Simulation summary

## thermal ALD of Ir on Ir(100) from Ir(CH2CHCH2)(CO)3, then O3, doses: 10 Pa for 2 s then 100 Pa for 10 s, with 5 s purges
a mean-field microkinetic model on rev-vdW-DF2 (worse than guessing on published processes) results
remark: this model missed its lab check; the precursor already loosens a ligand as it lands; the model has no sink for the precursor's carbon, so any that stays limits growth; by-products leave only because the model's crowding weakens their binding; unlimited, CVD-like growth from an endless supply of gas, with solid C favoured; the outcome rests on a by-product's vapour pressure, which is very unsure
net areal density of Ir atoms added per cycle at 400 °C: 69 atoms/nm²